{"compound": "Ag9Cu", "space_group": "P4/mmm", "method": "GGA-PBEsol", "DOS near EF (about ±0.2 eV) [states/eV per atom]": 0.278}
{"compound": "Mo₆W", "space_group": "No. 139", "system": "(101)-oriented surface, slab thickness = 9.3 Å", "method": "r²SCAN", "DOS near EF (about ±0.2 eV) [states/eV per atom]": 0.707}
{"compound": "GeInN₂Ti₄", "space_group": "No. 187", "system": "(11-20)-oriented surface, slab thickness = 7.6 Å", "method": "r²SCAN+SOC", "DOS near EF (about ±0.2 eV) [states/eV per atom]": 0.530}
{"compound": "Al₂CoNi₂Ti", "space_group": "No. 65", "system": "(010)-oriented surface, slab thickness = 12.4 Å", "method": "HSE", "DOS near EF (about ±0.2 eV) [states/eV per atom]": 0.286}
{"compound": "BaMnP₂Ru", "space_group": "No. 119", "method": "WC", "DOS near EF (about ±0.2 eV) [states/eV per atom]": 0.639, "spin polarisation of the electronic states near the Fermi level [%]": -51.82, "largest single-site spin moment (m_max) [μ_B]": 1.793}
{"compound": "Ba₃Pd₂Zn₄", "space_group": "No. 12", "method": "GGA-PBEsol", "DOS near EF (about ±0.2 eV) [states/eV per atom]": 0.634, "Hill-averaged shear modulus GH [GPa]": 12.45, "Hill-averaged Young's modulus [GPa]": 33.93, "Poisson's ratio from the Hill-averaged bulk and shear moduli": 0.362, "polycrystalline P-wave velocity [km/s]": 3.019, "shear sound speed (polycrystalline) [km/s]": 1.403}
{"compound": "tetragonal yttrium disilicide", "system": "(110)-oriented surface, slab thickness = 5.5 Å", "method": "r²SCAN+SOC", "DOS near EF (about ±0.2 eV) [states/eV per atom]": 0.398}
{"compound": "CuNi₃", "space_group": "No. 123", "system": "(110)-oriented surface, slab thickness = 3.5 Å", "method": "HSE", "remark": "doubtful: the run may have ended in a false, metastable or unconverged electronic or spin state", "DOS near EF (about ±0.2 eV) [states/eV per atom]": 0.263, "spin polarisation of the electronic states near the Fermi level [%]": -4.50, "largest single-site spin moment (m_max) [μ_B]": 0.899}
{"compound": "CoSb₂Sm", "space_group": "No. 129", "method": "vdW-DF2", "DOS near EF (about ±0.2 eV) [states/eV per atom]": 1.705, "spin polarisation of the electronic states near the Fermi level [%]": 72.59, "largest single-site spin moment (m_max) [μ_B]": 5.370}
{"compound": "Au₄CaSc", "system": "(110)-oriented slab, thickness ≈ 10 Å, Pd substituted for the outermost Au", "method": "HISS", "remark": "doubtful", "DOS near EF (about ±0.2 eV) [states/eV per atom]": 0.354}
{"compound": "La2SeSTe4", "space_group": "Amm2", "method": "r²SCAN", "DOS near EF (about ±0.2 eV) [states/eV per atom]": 0.155}
{"compound": "GeNiTa", "space_group": "No. 62", "system": "(100)-oriented surface, slab thickness = 12.4 Å", "method": "N12", "DOS near EF (about ±0.2 eV) [states/eV per atom]": 0.844}
{"compound": "AlAu₂", "space_group": "No. 141", "system": "(001)-oriented surface, slab thickness = 17.1 Å", "method": "GGA-PBEsol", "DOS near EF (about ±0.2 eV) [states/eV per atom]": 0.287}
{"compound": "AlPtY₂", "space_group": "No. 123", "system": "(110)-oriented surface, slab thickness = 7.5 Å", "method": "HSE", "DOS near EF (about ±0.2 eV) [states/eV per atom]": 0.615}
{"compound": "PRuSr", "space_group": "No. 129", "system": "(100)-oriented surface, slab thickness = 6.0 Å", "method": "HSE", "DOS near EF (about ±0.2 eV) [states/eV per atom]": 0.540}
{"compound": "Ag₆CaY₂", "space_group": "No. 191", "system": "(10-10)-oriented surface, slab thickness = 7.0 Å", "method": "HSE", "DOS near EF (about ±0.2 eV) [states/eV per atom]": 0.384}
{"compound": "IrTi₃", "space_group": "No. 71", "method": "HSE", "DOS near EF (about ±0.2 eV) [states/eV per atom]": 0.772, "average electron speed at the Fermi level [10⁵ m/s]": 3.519}
{"compound": "Au₃Ca₂Sr", "space_group": "No. 123", "system": "(101)-oriented surface, slab thickness = 6.9 Å", "method": "WC", "DOS near EF (about ±0.2 eV) [states/eV per atom]": 0.482}
{"compound": "TaZn₈", "space_group": "No. 139", "system": "(100)-oriented surface, slab thickness = 4.1 Å", "method": "r²SCAN+SOC", "DOS near EF (about ±0.2 eV) [states/eV per atom]": 0.572}
{"compound": "GeSiTi", "space_group": "No. 13", "system": "(001)-oriented surface, slab thickness = 8.4 Å", "method": "r²SCAN+rVV10", "DOS near EF (about ±0.2 eV) [states/eV per atom]": 0.612}
{"compound": "Pd", "space_group": "R-3m", "method": "MS1", "DOS near EF (about ±0.2 eV) [states/eV per atom]": 2.017, "average electron speed at the Fermi level [10⁵ m/s]": 2.693}
{"compound": "TaRu5", "space_group": "P-62m", "system": "(10-10) surface, 8.2 Å film", "method": "GGA-PBEsol", "DOS near EF (about ±0.2 eV) [states/eV per atom]": 1.238}
{"compound": "ordered GaP₀.₅Sb₀.₅", "space_group": "No. 12", "method": "OFR2", "DOS near EF (about ±0.2 eV) [states/eV per atom]": 0.422, "average electron speed at the Fermi level [10⁵ m/s]": 8.943}
{"compound": "Au3Ag3In2", "space_group": "P3m1", "method": "HLE17", "remark": "doubtful", "DOS near EF (about ±0.2 eV) [states/eV per atom]": 0.307}
{"compound": "Mo₄V₅", "space_group": "No. 139", "method": "HSE", "DOS near EF (about ±0.2 eV) [states/eV per atom]": 0.797}
{"compound": "Pt₂ScZn", "space_group": "No. 119", "system": "(100)-oriented surface, slab thickness = 3.8 Å", "method": "HSE", "DOS near EF (about ±0.2 eV) [states/eV per atom]": 0.304}
{"compound": "CMn₂ScSi₂Y", "space_group": "No. 8", "system": "(010)-oriented surface, slab thickness = 9.2 Å", "method": "optB88-vdW", "DOS near EF (about ±0.2 eV) [states/eV per atom]": 0.702, "spin polarisation of the electronic states near the Fermi level [%]": 6.99, "largest single-site spin moment (m_max) [μ_B]": 2.711}
{"compound": "AgAu₂Mn", "space_group": "No. 119", "system": "(100)-oriented surface, slab thickness = 8.0 Å", "method": "HSEsol", "remark": "doubtful", "DOS near EF (about ±0.2 eV) [states/eV per atom]": 0.340, "spin polarisation of the electronic states near the Fermi level [%]": -32.71}
{"compound": "ScTe₃", "space_group": "No. 63", "method": "HSE06+D3(BJ)", "DOS near EF (about ±0.2 eV) [states/eV per atom]": 0.172}
{"compound": "Mg₇Sn", "space_group": "No. 139", "system": "(100)-oriented surface, slab thickness = 8.9 Å", "method": "optB88-vdW", "remark": "doubtful", "DOS near EF (about ±0.2 eV) [states/eV per atom]": 0.412}
{"compound": "Ti2ZnGe3", "system": "(110) film, about 8 Å thick (on the ordered crystal's own axes)", "method": "r²SCAN", "DOS near EF (about ±0.2 eV) [states/eV per atom]": 0.481}
{"compound": "Pd₂Te₃", "space_group": "No. 166", "system": "(11-20)-oriented surface, slab thickness = 6.0 Å", "method": "optB88-vdW", "DOS near EF (about ±0.2 eV) [states/eV per atom]": 0.605}